DFT results

r²SCAN run on Pr2Sn3Bi(113) slab (Amm2, #38) finished: surface energy per unit area = 0.74 J/m²
r²SCAN run on CuGa7Si8O28(01-1) slab (P1, #1) finished: surface energy per unit area = 1.27 J/m²
r²SCAN run on RbAu3Ga2(101) slab (Pnma, #62) finished: surface energy per unit area = 0.58 J/m²
r²SCAN run on BaSr3O4(210) slab (Pm-3m, #221) finished: surface energy per unit area = 0.80 J/m²
LDA run on Ti3Ru(010) slab (Immm, #71) finished: surface energy per unit area = 2.38 J/m²
r²SCAN run on La2ZnTiO6 (P21/c), (111) surface finished: surface energy per unit area = 1.12 J/m²
r²SCAN run on antiperovskite Ti3InC (Pm-3m), (211) surface finished: surface energy per unit area = 2.49 J/m²
GGA-PBEsol run on Pt9Ag17As(01-12) slab (R3m, #160) finished: surface energy per unit area = 1.39 J/m²
r²SCAN run on Hf6Pt7Al16(331) slab (Fm-3m, #225) finished: surface energy per unit area = 1.87 J/m²
r²SCAN+U run on Mg2FeF6(103) slab (P4_2/mnm, #136) finished: surface energy per unit area = 0.79 J/m²
r²SCAN+rVV10 run on Ni5Se8(100) slab (F-43m, #216), non-spin-polarized finished: surface energy per unit area = 0.54 J/m²
optB86b-vdW run on TiTe5(010) slab (Cmcm, #63) finished: surface energy per unit area = 0.17 J/m²